Calculated properties

crystal & space group & case & method & remark & result \\
\hline
low quartz (SiO2) & - & Mg on the Si site complexed with S on the O site (Mg_Si–S_O), charge +1, spin 1/2, about C1 symmetry, nucleus: S with 1 O at 1.59 Å and 1 Si at 2.32 Å, part of the defect and with the most spin & DFT-HSE06 & this charge is never the stable one; the isotropic part lacks core polarization & ³³S principal hyperfine coupling constant of smallest magnitude -21.0 MHz; ³³S A-tensor eigenvalue with the middle absolute value -26.2 MHz; ³³S HFC tensor principal component (largest in magnitude) 207 MHz \\
SiH2I on CO-precovered (5.7 nm⁻²) Ni-terminated δ-Ni2Si(100), b<a<c & - & surface cell area 1.05 nm² & optB88-vdW//rev-vdW-DF2 & the same calculation in rev-vdW-DF2 missed its lab check on clean surfaces; the layer rearranges into a higher form than its reference, and a lower one may exist; a pose with a barely broken bond is lower; an adsorbed state may be short-lived & change in E_ads with respect to the pristine surface (positive = less strongly bound) 0.52 eV \\
pristine Mo(110) & - & band of the rock of CH3 bonded to three Mo (the higher in wavenumber of 2 such; one mode per cell) at the reacting site before the step Me* + H* → CH4 (earlier: CH4 dissociates at a bond to H), cell area 1.1 nm² & r²SCAN+rVV10 & not checked against measurements & absolute IR intensity A per cell (E-field perpendicular to the surface) 0.0 km/mol \\
amorphous Ga2O3 & - & Ga atom (with a share of the trapped electrons; neighbours O at 1.87, 1.91, 1.96 and 1.99 Å; nearest metal Ga at 2.64 Å; 1.67 Å from the defect) at an O vacancy (charge 0; the missing O was bonded to 3 Ga; nearest metals Ga at 1.7 Å, Ga at 1.7 Å, Ga at 2.1 Å, Ga at 3.1 Å and Ga at 3.2 Å) & DFT-r2SCAN & not checked against measurements; a learned potential made the glass; with the core hole its sign may differ & initial-state ΔBE(Ga 1s) vs. the Ga mean in the defect-free film -0.38 eV; ΔE_B(Ga 1s, initial state) with respect to the same site in the defect-free cell 0.26 eV \\
initially bare TiN(100), then modified (added O: 8.4 per nm²) & - & recoil ejection of TiO from the surface, kick along the outward normal to the group TiO as a whole with ligands that it shared with its neighbours, which has 1 Ti-N, 3 Ti-O and 1 O-Ti bonds to the surface and whose Ti lies 0.25 Å below the highest atom, 0.71 nm² cell at 0 K, one trajectory after a recoil of 16.47 eV & r²SCAN molecular dynamics & - & surface-normal KE of TiO at 7.77 fs 14.49 eV; surface-normal KE of TiO at 16.13 fs 11.45 eV; surface-normal KE of TiO at 25.46 fs 8.67 eV; surface-normal KE of TiO at 34.53 fs 6.63 eV; surface-normal KE of TiO at 47.79 fs 4.57 eV; surface-normal KE of TiO at 62.43 fs 3.13 eV \\
aqueous cleavage of the Sn-O bond of Sn(OH)3-OZn(OH)(H2O)2 (a cluster model of an oxide of In, Ga, Zn or Sn, such as IGZO or ITO) by oxalic acid & - & 3 extra explicit H2O, [etchant] = 1 M, incoming ligand coordinates to the metal first & ωB97M-V/SMD//B3LYP-D4 & this method missed its lab check; includes the metal's uptake of water; the metal may hold too few waters; forms with a further bridge, which can be much lower, were left out & Gibbs free energy of the product complex relative to the separated reactants at 25 °C -175.0 kJ/mol \\
bare W(110) surface & - & surface W atom (bonded to 10 W, and to C and Cu of the adsorbate; level with the adsorbate-free surface's top heavy atom) beside the adsorbed product of the step Cu(acac)2 → Cu(acac)* + acac*, areal coverage of 0.88 per square nanometer & r²SCAN+rVV10 & the product may have lower forms & smallest bond length d(W–W) 2.69 Å; longest W–W bond length 3.29 Å; r(W_surf–C_ads) 2.35 Å; r(W_surf–Cu_ads) 2.60 Å \\
CuAu-I ordered InGaAs2 & P-4m2 & vacancy of In next to interstitial H, In and Ga in alternate (001) planes (the real alloy is mostly random), charge -2, Cs symmetry & RPBE at r²SCAN's lattice & - & H–As bond length at the defect (64-site supercell, single k-point) 1.528 Å \\